DFT results

Crystal; Case; Method; CN_eff(Sc); Mean interatomic distance from Sc to its bonded neighbors [angstrom]; CN_eff(Hf); Mean interatomic distance from Hf to its bonded neighbors [angstrom]; CN_eff(Zr); Mean interatomic distance from Zr to its bonded neighbors [angstrom]
tetragonal (P42/nmc) Hf0.5Zr0.5O2 with Sc on 6.25% of the cation sites and compensating vacancies on 1.56% of the O sites; clamped to the polar phase's (001) plane at -1% biaxial strain, in its own lowest orientation, one quasi-random Hf15Zr15Sc2O63 cell; r2SCAN+rVV10; 6.4; 2.149; 6.6; 2.130; 6.8; 2.154